Computed values

- clean W(110), reaction HfI4 → HfI3* + I* at a full inhibitor layer of butanethiol (bound by BuSH → C4H9S* + ½ H2; 6.1 per nm²), 1.48 nm² surface unit cell, gas-phase pressure of 10 Pa: transition-state theory on optB88-vdW//r2SCAN+rVV10 (remark: not checked against measurements; from a constrained structure, not a true saddle; the final products' energy is unknown; the inhibitors move aside, over an unknown barrier; with estimated vibrations) log10 of the net rate per site in s⁻¹, ignoring competing reactions (150 °C) -55.0, log10 of the net rate per site in s⁻¹, ignoring competing reactions (250 °C) -44.8, log10 of the net rate per site in s⁻¹, ignoring competing reactions (350 °C) -37.9
- Si0.5Ge0.5(100) with OH on the Si end and H on the Ge end of each dimer, placed on alternate sides of the row, MoO2Cl2 adsorbed on a full inhibitor layer of (dimethylamino)trimethylsilane (bound by SiMe3(NMe2) + H* → SiC3H9* + C2H7N; 3.3 per nm²), 1.22 nm² surface unit cell, gas-phase pressure of 10 Pa: transition-state theory on HSE06-D3(BJ)//r2SCAN+rVV10 (remark: not checked against measurements; one random arrangement of the alloy; with estimated vibrations) log10 of the equilibrium fractional coverage by the intact molecule, ignoring reactions (400 °C) -9.9
- native W oxide modelled as amorphous WO3 at an OH density of 4.1 nm⁻², after the reaction O-H* + MoO2Br2 → O-MoO2Br* + HBr, H2 adsorbed, slab cell with a surface area of 1.46 nm²: transition-state theory on r2SCAN+rVV10 (remark: not checked against measurements; one patch of a glass that a learned potential made) Arrhenius activation energy of molecular desorption (250 °C) 0.01 eV, log10 of the prefactor of molecular desorption in s⁻¹ (250 °C) 12.6, log10 of the rate constant of molecular desorption in s⁻¹ (150 °C) 12.4, log10 of the rate constant of molecular desorption in s⁻¹ (250 °C) 12.5, log10 of the rate constant of molecular desorption in s⁻¹ (350 °C) 12.5, log10 of the rate constant of molecular desorption in s⁻¹ (450 °C) 12.5
- clean Ru(0001), reaction Rh(acac)3 → Rh(acac)2* + acac* (Rh(acac)3 = tris(acetylacetonato)rhodium), slab cell with a surface area of 1.57 nm²: r2SCAN+rVV10 (remark: not checked against measurements) reaction energy (from the separated reactants to the adsorbed products) -4.51 eV
- clean Co(0001), reaction Hf(MeCp)2Me2 → C14H19Hf* + H* (by C-H scission; Hf(MeCp)2Me2 = dimethylbis(methylcyclopentadienyl)hafnium), slab cell with a surface area of 1.47 nm²: rev-vdW-DF2//r2SCAN+rVV10 (remark: not checked against measurements) reaction energy (from the separated reactants to the adsorbed products, with the surface annealed) -1.54 eV
- O-covered TiN(111) (1 ML O in the sites the next N layer would occupy), 1/3 of the O carrying H, reaction O-H* + Hf(NMe2)4 → O-Hf(NMe2)3* + HNMe2 (Hf(NMe2)4 = tetrakis(dimethylamido)hafnium) at a full inhibitor layer of 3-hexyne (bound by hexyne + H* → C6H11*; 3.1 per nm²), less one molecule per cell,, 1.62 nm² surface unit cell, gas-phase pressure of 10 Pa: transition-state theory on optB88-vdW//r2SCAN+rVV10 (remark: not checked against measurements; from a constrained structure, not a true saddle; other bonds change too; with estimated vibrations) log10 of the net rate per site in s⁻¹, ignoring competing reactions (150 °C) -14.9, log10 of the net rate per site in s⁻¹, ignoring competing reactions (250 °C) -13.1, log10 of the net rate per site in s⁻¹, ignoring competing reactions (350 °C) -11.8
- bare cubic TaN(100), distorted, reaction C4H12NSi* + NH3 → C4H14N2Si + H* at a full inhibitor layer of bis(dimethylamino)dimethylsilane (bound by SiMe2(NMe2)2 → SiC4H12N* + C2H6N*; 1.3 per nm²), 1.54 nm² cell: rev-vdW-DF2//r2SCAN+rVV10 (remark: r2SCAN+rVV10 missed its lab check on layers' densities and losses; a structure isn't fully relaxed; its electronic state is in doubt; the ideal slab's distortion is peculiar to this cell) reaction energy (from the separated reactants to the separated products) 1.20 eV
- a-HfO2 with 6.7 F/nm², reaction HfCl4 → HfCl3* + Cl*, slab cell with a surface area of 1.19 nm²: optB88-vdW//r2SCAN+rVV10 (remark: r2SCAN+rVV10 missed its lab check on barriers; a lower path may exist; an unconfirmed saddle; includes a rearrangement of the surface; one patch of a glass that a learned potential made; the saddle may be that of another motion; the slab has a lower form) activation barrier (from the adsorbed state) 0.47 eV